According to PET-OMat-S (machine-learned potential), L21 Mn2VAl has an average volume per atom of 12 Å³ per atom. According to HSE06, LaPdBi2 [C2/m] has a N(E) within ~0.4 eV of EF of 0.441 states/eV per atom. At the MACE-MPA-0 (machine-learned potential) level, K3CrH6 [Fm-3m, No. 225] shows a modulus of rigidity (Hill average) of 18.86 GPa, an E_Hill of 46.89 GPa, a C11 of 63.21 GPa, a C12 of 13.98 GPa, a C44 of 15.77 GPa and a Poisson's ratio from the Hill-averaged bulk and shear moduli of 0.243. At the r2SCAN level, the neutral hydrogen interstitial in Cs2LiPO4 [Cmc2_1, No. 36] (32-atom cell) shows a total magnetization of the cell of 1 μ_B.